DFT results

formula	system	functional	remark	result
a Si vacancy near the interface of HfO2/SiO2 on Si(110)	4.4 Å into the Si from interface 4, the lower (110) face of Si against SiO2, at a site bonded to 4 Si	TASK	one site in one model; one charge is only metastable; the same calculation in HSE06 missed its lab check	ε(+2/+1) − E_VBM, Si -0.61 eV
an O vacancy near the interface of SiO2 on Si(111)	2.4 Å into the amorphous SiO2 from interface 1, at a site bonded to 2 Si	r²SCAN	one site in one model; one charge is only metastable; its rebonding leaves an atom further out short of a bond; the same calculation in HSE06 missed its lab check	ε(+2/0) − E_VBM, Si -0.57 eV